First-principles data

formula & symmetry & theory & result & experiment \\
\hline
Sr7LaCu4(CO4)(AsO4)7 & Pm & r2SCAN+U & density 4.40 g/cm³ & - \\
AsSb$_2$Sr$_5$ & Pnma & r2SCAN+rVV10 & density 4.53 g/cm³; energy above competing phases -24 meV/atom; cohesive energy 3.57 eV/atom & - \\
O$_2$Se & Pna2$_1$ & vdW-DF-cx & density 3.94 g/cm³; energy above competing phases 38 meV/atom & O2Se (selenolite, tetragonal, P42/mbc): density 4.161 g/cm³ (299 K, X-ray diffraction) \\
AsCdInTe & Pmn2$_1$ & r2SCAN+rVV10 & density 5.73 g/cm³; energy above competing phases 26 meV/atom; cohesive energy 2.80 eV/atom & - \\